Computed values

| formula | space group | system | functional | remark | result |
|---|---|---|---|---|---|
| HfZrO4 (HZO) | Pc, No. 7 | gallium–aluminum defect pair (Ga_Hf–Al_Hf), polar orthorhombic phase, Hf and Zr in alternate (001) planes, charge -1, spin 1/2, about C1 symmetry, nucleus: Zr with 7 O at 2.05 to 2.34 Å, 3.5 Å from the atom with the most spin | DFT-HSE06 | this charge is never the stable one | quadrupolar coupling constant of ⁹¹Zr -26.0 MHz; asymmetry parameter of the electric-field-gradient (EFG) tensor 0.75; net unpaired spin inside the atomic Voronoi polyhedron -0.001 electrons; PAW-sphere s spin population of the atom -0.001 electrons; integrated d spin density inside the atomic PAW sphere -0.001 electrons |
| cubic yttrium oxide | Ia-3, No. 206 | interstitial lanthanum atom (La_i), in the lowest-energy configuration along its migration path | DFT-PBEsol | not checked against measurements | relaxation volume in charge state +3 with the Fermi level at the valence band maximum 17.8 Å^3; ΔV_rel (q = +3, EF = EC) 30.1 Å^3 |
| tetragonal strontium titanate | - | substitutional copper on the titanium site (Cu_Ti), spin-polarized, total moment 1 μB at charge state +2 and 0 μB at charge state +1 | DFT-HSE06 | a lower electronic state was found; depends on the cell's size; may include a distortion of the host itself; such barriers missed their lab check, and real ones can be far lower | classical barrier to hole trapping by the defect in charge state +1, from configuration-coordinate curves 0.13 eV |
| reaction IrCp(CO)2* + O* → IrCp(CO)* + CO2* on Ir(100) | - | - | optB88-vdW//rev-vdW-DF2 | this method puts whole depositions too far uphill; an adsorbate's ring lies on the surface, and has nearly left its metal | reaction energy for separately adsorbed reactants and products 0.50 eV |